Calculated properties

Formula, Space group, Functional, ΔH_mix relative to GaN (P63mc) and AlN (P63mc) [meV/atom]
Ga7AlN8, P3m1, MACE-MPA-0 (machine-learned potential), -0.139